DFT results

r²SCAN run on Mg2GaPN4 (Pmn21, no. 31) finished: calculated least direct gap = 3.13 eV
HSE run on Zn3BeSe4 (P-43m, no. 215) finished: calculated least direct gap = 2.93 eV, density = 5.03 g/cm³, energy above competing phases = 21 meV/atom
HSE06+D3 run on Au2(SeO3)2(SeO4) (Cmc21, no. 36) finished: calculated least direct gap = 2.89 eV, density = 5.98 g/cm³, energy above competing phases = 24 meV/atom
r²SCAN run on Ge2TeSe (P21/m) finished: calculated least direct gap = 0.64 eV